With DFT (PBE), we obtain for Sc2RuSi2 [C2/m] a magnetic moment of 0.00 μB/atom.
With r2SCAN meta-GGA, we obtain for La2MnP2F2 [P-4m2] a magnetic moment of 0.00 μB/atom.
With r2SCAN+rVV10, we obtain for ordered Cs0.5K0.5H [P63/mmc] a magnetic moment of 0.00 μB/atom.
Calculations on ordered YAs0.25P0.75 [R-3m] with r2SCANh yield a magnetic moment of 0.00 μB/atom.